Calculations on U$_{3}$Ni$_{2}$P$_{2}$ [C2/m] with r²SCAN yield a ρ of 10.30 g/cm^3, a formation energy ΔE$_{cp}$ relative to the most competing phases of 172 meV per atom, an E$_{coh}$ of 5.36 eV atom⁻¹ and an electronic density of states at the Fermi level N(E$_{F}$) of 1.27 per eV per atom.
With r²SCAN, we obtain for NiBC$_{3}$N$_{3}$ [Imma] a ρ of 2.84 g/cm^3, a formation energy ΔE$_{cp}$ relative to the most competing phases of 536 meV per atom, an E$_{coh}$ of 5.82 eV atom⁻¹ and an electronic density of states at the Fermi level N(E$_{F}$) of 0.07 per eV per atom.
With r2SCAN+rVV10, we obtain for Rb$_{2}$PdSe$_{4}$ [C2/m] a ρ of 4.65 g/cm^3, a formation energy ΔE$_{cp}$ relative to the most competing phases of 8 meV per atom and an E$_{coh}$ of 3.23 eV atom⁻¹.
With r2SCAN+rVV10, we obtain for Rb$_{2}$PbF$_{6}$ [Cmcm] a ρ of 5.72 g/cm^3, a formation energy ΔE$_{cp}$ relative to the most competing phases of 17 meV per atom and an E$_{coh}$ of 3.78 eV atom⁻¹.
With r2SCAN+U, we obtain for ordered K$_{0.5}$Na$_{0.5}$UO$_{3}$ [Pmc2$_{1}$] a ρ of 6.95 g/cm^3 and a formation energy ΔE$_{cp}$ relative to the most competing phases of 20 meV per atom.
Calculations on Mn$_{2}$Fe$_{2}$O$_{5}$F$_{3}$ [Amm2] with r2SCAN+U yield a ρ of 4.69 g/cm^3 and a formation energy ΔE$_{cp}$ relative to the most competing phases of 58 meV per atom.
With GGA-PBE, we obtain for Ho3Tl2 [P4/mbm] a ρ of 10.43 g/cm^3, a formation energy ΔE$_{cp}$ relative to the most competing phases of 54 meV per atom and an electronic density of states at the Fermi level N(E$_{F}$) of 0.92 per eV per atom.
Calculations on TiWB$_{2}$ [Amm2] with GGA-PBE yield a ρ of 10.17 g/cm^3, an E$_{coh}$ of 7.33 eV atom⁻¹ and an electronic density of states at the Fermi level N(E$_{F}$) of 0.20 per eV per atom.
Calculations on FePdIr$_{2}$O$_{6}$ [Cmmm] with r2SCAN+U yield a ρ of 9.53 g/cm^3, a formation energy ΔE$_{cp}$ relative to the most competing phases of 134 meV per atom and an electronic density of states at the Fermi level N(E$_{F}$) of 0.44 per eV per atom.
Calculations on Gd$_{2}$O$_{2}$Se [P$\bar{3}$m1] with r²SCAN yield a ρ of 7.83 g/cm^3, a formation energy ΔE$_{cp}$ relative to the most competing phases of -105 meV per atom and an E$_{coh}$ of 6.59 eV atom⁻¹.
Calculations on NbVO$_{3}$(OH) [P1] with r2SCAN+rVV10 yield a ρ of 4.99 g/cm^3, a formation energy ΔE$_{cp}$ relative to the most competing phases of 49 meV per atom and an E$_{coh}$ of 6.04 eV atom⁻¹.
Calculations on CsAgCl$_{3}$ [I4/mcm] with r2SCAN+rVV10 yield a ρ of 4.31 g/cm^3, a formation energy ΔE$_{cp}$ relative to the most competing phases of -41 meV per atom, an E$_{coh}$ of 2.99 eV atom⁻¹ and an electronic density of states at the Fermi level N(E$_{F}$) of 0.20 per eV per atom.
With r²SCAN, we obtain for Ti2CuP [P21/m] a ρ of 5.55 g/cm^3, an E$_{coh}$ of 4.92 eV atom⁻¹ and an electronic density of states at the Fermi level N(E$_{F}$) of 0.771 per eV per atom.
With r²SCAN, we obtain for YSbOSe$_{2}$ [C2/m] a ρ of 5.55 g/cm^3, a formation energy ΔE$_{cp}$ relative to the most competing phases of 24 meV per atom and an E$_{coh}$ of 4.74 eV atom⁻¹.
With r2SCAN+U, we obtain for Na$_{2}$NiFeO$_{4}$ [P2/c] a ρ of 4.56 g/cm^3 and a formation energy ΔE$_{cp}$ relative to the most competing phases of 12 meV per atom.
With r²SCAN, we obtain for HfCo [Pnma] a ρ of 12.71 g/cm^3, a formation energy ΔE$_{cp}$ relative to the most competing phases of 167 meV per atom, an E$_{coh}$ of 5.79 eV atom⁻¹ and an electronic density of states at the Fermi level N(E$_{F}$) of 0.46 per eV per atom.
Calculations on triclinic TlSbS$_{2}$ with r²SCAN yield a ρ of 5.79 g/cm^3, a formation energy ΔE$_{cp}$ relative to the most competing phases of -28 meV per atom and an E$_{coh}$ of 3.05 eV atom⁻¹. Experiment gives it a density of 6.1 g/cm³ (weissbergite, X-ray).
With r2SCAN+rVV10, we obtain for RbGeCl$_{3}$ [R3m] a ρ of 2.98 g/cm^3, a formation energy ΔE$_{cp}$ relative to the most competing phases of 36 meV per atom and an E$_{coh}$ of 3.29 eV atom⁻¹.
With r2SCAN+rVV10, we obtain for SrI$_{2}$ [C2/m] a ρ of 3.39 g/cm^3 and an E$_{coh}$ of 3.51 eV atom⁻¹. As measured, SrI2 (Pbca) has a density of 4549 kg/m³, or 4.549 g/cm³ (298 K) and a cohesive energy of 224.2 kcal/mol.
With r²SCAN, we obtain for Li$_{2}$BeSiO$_{4}$ [I$\bar{4}$] a ρ of 2.72 g/cm^3, a formation energy ΔE$_{cp}$ relative to the most competing phases of 18 meV per atom and an E$_{coh}$ of 5.69 eV atom⁻¹. As measured, Li2BeSiO4 (liberite, Pc) has a density of 2.69 g/cm³ (from X-ray cell).
With r²SCAN, we obtain for Li$_{2}$EuCu$_{2}$ [I4/mmm] a ρ of 5.02 g/cm^3, a formation energy ΔE$_{cp}$ relative to the most competing phases of 63 meV per atom, an E$_{coh}$ of 2.63 eV atom⁻¹ and an electronic density of states at the Fermi level N(E$_{F}$) of 0.55 per eV per atom.
With r2SCAN+rVV10, we obtain for CsPbAs [P3m1] a ρ of 6.19 g/cm^3 and an E$_{coh}$ of 2.78 eV atom⁻¹.
With r²SCAN, we obtain for Tb6OsIr [I222] (no spin) a ρ of 10.67 g/cm^3 and an electronic density of states at the Fermi level N(E$_{F}$) of 0.844 per eV per atom.
With r²SCAN, we obtain for LiBH4 [Pnma] a ρ of 0.70 g/cm^3, a formation energy ΔE$_{cp}$ relative to the most competing phases of -63 meV per atom and an E$_{coh}$ of 3.23 eV atom⁻¹. Experiment gives it a density of 0.666 g/cm³.
With r2SCAN+rVV10, we obtain for CaC8O [Pmmm] a ρ of 2.04 g/cm^3, a formation energy ΔE$_{cp}$ relative to the most competing phases of 334 meV per atom, an E$_{coh}$ of 7.00 eV atom⁻¹ and an electronic density of states at the Fermi level N(E$_{F}$) of 0.08 per eV per atom.
With r²SCAN, we obtain for Li5DyS4 [R-3m] a ρ of 2.99 g/cm^3 and a formation energy ΔE$_{cp}$ relative to the most competing phases of 46 meV per atom.
Calculations on Sr$_{2}$Ni$_{2}$GeP [Pnma] with r2SCAN+rVV10 yield a ρ of 5.14 g/cm^3, a formation energy ΔE$_{cp}$ relative to the most competing phases of 5 meV per atom, an E$_{coh}$ of 4.33 eV atom⁻¹ and an electronic density of states at the Fermi level N(E$_{F}$) of 0.50 per eV per atom.
Calculations on MgCoF$_{6}$ [P$\bar{3}$1c] with r2SCAN+U yield a ρ of 3.80 g/cm^3 and a formation energy ΔE$_{cp}$ relative to the most competing phases of 12 meV per atom.
With r²SCAN, we obtain for CsNaRh4As4 [P4/mmm] a ρ of 6.67 g/cm^3, a formation energy ΔE$_{cp}$ relative to the most competing phases of -1 meV per atom, an E$_{coh}$ of 4.17 eV atom⁻¹ and an electronic density of states at the Fermi level N(E$_{F}$) of 0.29 per eV per atom.
Calculations on Cs3CoF6 [I4/m] with r2SCAN+U yield a ρ of 4.57 g/cm^3 and a formation energy ΔE$_{cp}$ relative to the most competing phases of -12 meV per atom.
With r2SCAN+U, we obtain for NiCrF$_{6}$ [R$\bar{3}$] a ρ of 4.04 g/cm^3.
Calculations on K$_{2}$Ni(PO$_{4}$)(OH) [P2$_{1}$/m] with r²SCAN yield a ρ of 3.07 g/cm^3 and an E$_{coh}$ of 4.59 eV atom⁻¹.